Calculations on monoclinic Rh$_{2}$Ga$_{5}$ in C2/c, No. 15 with GGA-PBEsol yield a Θ$_{D}$ (elastic) of 347.5 K. With r2SCAN+rVV10, we obtain for tetragonal V$_{2}$Pd in P4/nmm, No. 129 an average DOS within approximately ±0.4 eV of the Fermi level of 0.896 states/eV per atom. With GGA-PBEsol, we obtain for Ge substituting for Ta (site 2 of 2) in Bi4Ta2O11 in P-1 (1 in 4) a total spin moment per cell of 0.998 μB and a largest atomic spin magnetic moment of 0.136 μB. With r2SCAN meta-GGA, we obtain for Ti at the Zr position (TiZr) in antiferroelectric PbZrO$_{3}$ (sublattice concentration 1/8) a substitutional energy of 1.1 eV. Calculations on tetragonal SrAg$_{6}$As$_{2}$ in P4/mmm, No. 123 with MN15-L yield an average DOS within approximately ±0.4 eV of the Fermi level of 0.313 states/eV per atom. Calculations on SrPdGe3 in I4mm with DFT-LDA yield an average DOS within approximately ±0.4 eV of the Fermi level of 0.336 states/eV per atom. Calculations on the (100) surface of CaMgGe in Pnma (14.8 Å film) with r2SCAN+rVV10 yield a surface energy of 1.0 J/m^2. Calculations on the hexagonal Ba$_{2}$Ga$_{3}$Si(11-20) surface in P-6m2, No. 187 (thickness t = 4.3 Å) with HSE06 hybrid DFT yield an average DOS within approximately ±0.2 eV of the Fermi level of 0.600 states/eV per atom.